Calculated properties

Compound	System	Functional	Remark	Pd 3d5/2 core-level binding energy relative to EF (calibrated against one experimental peak) [eV]	ΔBE(Pd 3d5/2) vs. the substrate peak [eV]	Initial-state Pd 3d5/2 chemical shift referenced to the substrate signal [eV]	Final-state relaxation term in BE(Pd 3d5/2) − BE(substrate Pd 3d5/2) [eV]
bare Pd(111)	surface Pd atom (bonded to 9 Pd, and to C of the adsorbate; level with the adsorbate-free surface's top heavy atom; Pd-Pd 2.67 to 2.89 Å, Pd-adsorbate C 2.07 Å) beside intact adsorbed Ru(EtCp)2, coverage 0.95 per nm²	r2SCAN ΔSCF on r2SCAN+rVV10 geometries	its lab check passed, but had no case like this; partly dissociated, with a bond stretched by over 18%	335.80	0.72	0.27	0.45